formula; space group; functional; remark; heat of formation [eV/atom]
AlP3Ta8; #89; SevenNet-l3i5 (machine-learned potential); -; -0.6
Ta2MoSe2Te4; P3m1; rev-vdW-DF2; -; -0.4
CaMgP2Se3Te3; #1; rev-vdW-DF2; -; -0.6
Cu2Se2SnTe; #44; hybrid DFT (HSE06); doubtful: it includes the strain energy of another functional's geometry; -0.3